{"formula": "BaCdSiS4", "sg": "Ama2", "xc": "r2SCAN", "volume [Å³ per atom]": 26}
{"formula": "LaIrSi (110)", "sg": "P213", "xc": "r2SCAN", "work function [eV]": 2.7}